Simulation summary

rhombohedral InRbS$_{2}$ in R$\bar{3}$m by GGA-PBEsol → formation energy -0.92 eV/atom